| compound | symmetry | system | experimental value | theory | result |
|---|---|---|---|---|---|
| AlB2-type MnB2 | - | under +2.25% shear between [1-100] and [0001] | unstrained MnB2 (P6/mmm): saturation moment per atom 0.19 μB (per Mn atom, corrected for Mn3B4 impurity) | HISS | magnetic moment 0.00 μB per atom |
| MgCd4S4Se | Imm2 | - | - | PET-MAD-S 1.6 (machine-learned potential) | shear modulus (Hill average) 16.33 GPa; Young's modulus (Hill average) 44.77 GPa; Poisson's ratio (Hill average) 0.370; longitudinal speed of sound in a polycrystal 4.224 km/s; transverse speed of sound in a polycrystal 1.917 km/s; elastic Debye temperature 218.8 K |
| HfBi2 | Pnma | - | - | LDA | calculated band gap 0.00 eV |
| SnSiS2Se2 | C2/m | - | - | rev-vdW-DF2 | volume 22.8 Å³ per atom |